Simulation summary

BEEF-vdW gives the monoclinic RhTaO₄(001) surface (space group P2/c, no. 13) (7.7 Å film) a valence band maximum below the vacuum level of 6.00 eV. r²SCAN gives the vacancy-ordered double perovskite Rb₂HfCl₆(111) surface (11.7 Å film) a valence band maximum below the vacuum level of 7.24 eV.